Fe6CoRu in R-3m
functional: r2SCAN
magnetic moment: 2.38 μB/atom